collision-limit rate theory on PBE0-D3(BJ)//ωB97X-D3(BJ) predicts that the gas-phase protolysis Ni(tmeda)Cl2 + CH3OH → Ni(tmeda)(CH3O)Cl + HCl (tmeda: tetramethylethylenediamine) (remark: the same calculation in ωB97M-V missed its lab check on rates; no saddle was found, and the real rate may be far lower) has an upper bound on log10(k_∞/cm³ molecule⁻¹ s⁻¹) at 100 °C of -24.8, an upper bound on log10(k_∞/cm³ molecule⁻¹ s⁻¹) at 200 °C of -21.7, an upper bound on log10(k_∞/cm³ molecule⁻¹ s⁻¹) at 300 °C of -19.6 and an upper bound on log10(k_∞/cm³ molecule⁻¹ s⁻¹) at 400 °C of -18.2.

collision-limit rate theory on r2SCAN-D4//ωB97X-D3(BJ) predicts that the gas-phase formation of AlF2I and AlFI2 from AlF3 and AlI3 via ligand exchange (remark: not checked against measurements; no saddle was found, and the real rate may be far lower; the pair may be trapped as a complex) has an upper bound on log10(k_∞/cm³ molecule⁻¹ s⁻¹) at 100 °C of -9.6, an upper bound on log10(k_∞/cm³ molecule⁻¹ s⁻¹) at 200 °C of -9.6, an upper bound on log10(k_∞/cm³ molecule⁻¹ s⁻¹) at 300 °C of -9.5 and an upper bound on log10(k_∞/cm³ molecule⁻¹ s⁻¹) at 400 °C of -9.5.

collision-limit rate theory on ωB97M-V//ωB97X-D3(BJ) predicts that the gas-phase insertion ZrCl4 + SiCl2 → Zr(SiCl3)Cl3 (remark: this method missed its lab check on rates; no saddle was found, and the real rate may be far lower; may be far slower at low pressure; the bond is only partly broken in the product) has an upper bound on log10(k_∞/cm³ molecule⁻¹ s⁻¹) at 100 °C of -9.9, an upper bound on log10(k_∞/cm³ molecule⁻¹ s⁻¹) at 200 °C of -10.6, an upper bound on log10(k_∞/cm³ molecule⁻¹ s⁻¹) at 300 °C of -11.2 and an upper bound on log10(k_∞/cm³ molecule⁻¹ s⁻¹) at 400 °C of -11.6.

collision theory for hard spheres 5 Å across gives the gas-phase abstraction TaBr5 + SiCl3 → TaBr4 + SiBrCl3 (remark: not checked against measurements; no saddle was found, and the real rate may be far lower) an upper bound on log10(k_∞/cm³ molecule⁻¹ s⁻¹) at 100 °C of -9.7, an upper bound on log10(k_∞/cm³ molecule⁻¹ s⁻¹) at 200 °C of -9.6, an upper bound on log10(k_∞/cm³ molecule⁻¹ s⁻¹) at 300 °C of -9.6 and an upper bound on log10(k_∞/cm³ molecule⁻¹ s⁻¹) at 400 °C of -9.5.

collision-limit rate theory on PW6B95-D3(BJ)//ωB97X-D3(BJ) predicts that the gas-phase formation of Sc(CH3)Cl2 and Al(CH3)2Cl from ScCl3 and Al(CH3)3 via ligand exchange (remark: not checked against measurements; no saddle was found, and the real rate may be far lower; the pair may be trapped as a complex) has an upper bound on log10(k_∞/cm³ molecule⁻¹ s⁻¹) at 100 °C of -14.4, an upper bound on log10(k_∞/cm³ molecule⁻¹ s⁻¹) at 200 °C of -13.0, an upper bound on log10(k_∞/cm³ molecule⁻¹ s⁻¹) at 300 °C of -12.1 and an upper bound on log10(k_∞/cm³ molecule⁻¹ s⁻¹) at 400 °C of -11.5.

collision-limit rate theory on PW6B95-D3(BJ)//ωB97X-D3(BJ) gives the gas-phase formation of Nb(CH3)4Cl and Al(CH3)2Cl from Nb(CH3)3Cl2 and Al(CH3)3 via ligand exchange (remark: not checked against measurements; no saddle was found, and the real rate may be far lower; a second search found a slower path, over a saddle) an upper bound on log10(k_∞/cm³ molecule⁻¹ s⁻¹) at 100 °C of -12.3, an upper bound on log10(k_∞/cm³ molecule⁻¹ s⁻¹) at 200 °C of -11.6, an upper bound on log10(k_∞/cm³ molecule⁻¹ s⁻¹) at 300 °C of -11.1 and an upper bound on log10(k_∞/cm³ molecule⁻¹ s⁻¹) at 400 °C of -10.8.

collision-limit rate theory on PW6B95-D3(BJ)//ωB97X-D3(BJ) gives the gas-phase ligand exchange ScCl3 + Al(C2H5)3 → Sc(C2H5)Cl2 + Al(C2H5)2Cl (remark: not checked against measurements; no saddle was found, and the real rate may be far lower; the pair may be trapped as a complex) an upper bound on log10(k_∞/cm³ molecule⁻¹ s⁻¹) at 100 °C of -11.6, an upper bound on log10(k_∞/cm³ molecule⁻¹ s⁻¹) at 200 °C of -10.9, an upper bound on log10(k_∞/cm³ molecule⁻¹ s⁻¹) at 300 °C of -10.5 and an upper bound on log10(k_∞/cm³ molecule⁻¹ s⁻¹) at 400 °C of -10.2.

collision-limit rate theory on r2SCAN-D4//ωB97X-D3(BJ) predicts that the gas-phase ligand exchange TaI5 + Al(CH3)2Cl → TaClI4 + Al(CH3)2I (remark: not checked against measurements; no saddle was found, and the real rate may be far lower) has an upper bound on log10(k_∞/cm³ molecule⁻¹ s⁻¹) at 100 °C of -9.6, an upper bound on log10(k_∞/cm³ molecule⁻¹ s⁻¹) at 200 °C of -9.6, an upper bound on log10(k_∞/cm³ molecule⁻¹ s⁻¹) at 300 °C of -9.6 and an upper bound on log10(k_∞/cm³ molecule⁻¹ s⁻¹) at 400 °C of -9.5.

collision theory for hard spheres 5 Å across predicts that the oxidative addition reaction Ru(CO)3 + SiH4 → RuH(SiH3)(CO)3 in the gas phase (remark: not checked against measurements; no saddle was found, and the real rate may be far lower; may be far slower at low pressure) has an upper bound on log10(k_∞/cm³ molecule⁻¹ s⁻¹) at 100 °C of -9.4, an upper bound on log10(k_∞/cm³ molecule⁻¹ s⁻¹) at 200 °C of -9.3, an upper bound on log10(k_∞/cm³ molecule⁻¹ s⁻¹) at 300 °C of -9.3 and an upper bound on log10(k_∞/cm³ molecule⁻¹ s⁻¹) at 400 °C of -9.2.

collision-limit rate theory on r2SCAN-D4//ωB97X-D3(BJ) predicts that the gas-phase oxidative addition CoCp(CO) + SiH2Cl2 → Co(SiH2Cl)CpCl(CO) (remark: the same calculation in ωB97M-V missed its lab check on rates; no saddle was found, and the real rate may be far lower; needs a change of spin, so may be far slower; may be far slower at low pressure) has an upper bound on log10(k_∞/cm³ molecule⁻¹ s⁻¹) on the singlet surface at 100 °C of -9.5, an upper bound on log10(k_∞/cm³ molecule⁻¹ s⁻¹) on the singlet surface at 200 °C of -9.5, an upper bound on log10(k_∞/cm³ molecule⁻¹ s⁻¹) on the singlet surface at 300 °C of -9.6 and an upper bound on log10(k_∞/cm³ molecule⁻¹ s⁻¹) on the singlet surface at 400 °C of -10.0.

collision-limit rate theory on CCSD(T)//ωB97X-D3(BJ) gives the gas-phase formation of Hf(CH3)F3 and Al(CH3)2F from HfF4 and Al(CH3)3 via ligand exchange (remark: not checked against measurements; no saddle was found, and the real rate may be far lower; the pair may be trapped as a complex) an upper bound on log10(k_∞/cm³ molecule⁻¹ s⁻¹) at 100 °C of -9.9, an upper bound on log10(k_∞/cm³ molecule⁻¹ s⁻¹) at 200 °C of -9.7, an upper bound on log10(k_∞/cm³ molecule⁻¹ s⁻¹) at 300 °C of -9.6 and an upper bound on log10(k_∞/cm³ molecule⁻¹ s⁻¹) at 400 °C of -9.5.

collision-limit rate theory on PBE0-D3(BJ)//ωB97X-D3(BJ) gives the gas-phase reaction AlCl3 + N2H4 → Al(NH2NH)Cl2 + HCl (remark: the same calculation in ωB97M-V missed its lab check on rates; no saddle was found, and the real rate may be far lower; the pair may be trapped as a complex; a second search found a slower path, over a saddle) an upper bound on log10(k_∞/cm³ molecule⁻¹ s⁻¹) at 100 °C of -15.7, an upper bound on log10(k_∞/cm³ molecule⁻¹ s⁻¹) at 200 °C of -14.4, an upper bound on log10(k_∞/cm³ molecule⁻¹ s⁻¹) at 300 °C of -13.5 and an upper bound on log10(k_∞/cm³ molecule⁻¹ s⁻¹) at 400 °C of -12.8.